DFT results

Gd1.25Bi0.75Sn2O7 (Fd-3m), random alloy by r²SCAN (remark: The cell didn't keep the structure that is given, since the atoms of one kind of site moved 0.17 Å together, so its values are those of a distorted form) => ΔE_mix -4.4 meV/atom, alloy interaction parameter -0.103 eV per shared site, crystallographic density Dx 7.95 g/cc, unit-cell volume increase over the Vegard value 0.5 %